Computed values

We ran ωB97X-D3(BJ) on the product complex of the gas-phase silylation Mo((CH3)3CN)2(N(CH3)2)2 + SiH4 → Mo((CH3)3CN)2(N(CH3)2)(SiH3) + HN(CH3)2 (singlet) and found that its r_H–N (bond formed during the reaction) is 1.01 angstrom and its Mayer bond order of the new H–N bond made by the reaction is 0.94.

When the reactant complex of the gas-phase reaction Si(CH3)2(N(CH3)2)2 + Si(NH2)(OSiH3)3 → Si(CH3)2(N(CH3)2)(NHSi(OSiH3)3) + HN(CH3)2 (singlet; second reactant: a molecular model of an amino group on oxide; surface modeled: silicon oxynitride) is calculated with ωB97X-D3(BJ), the r_H–N (bond formed during the reaction) is 2.04 angstrom and the Mayer bond order of the new H–N bond made by the reaction is 0.05.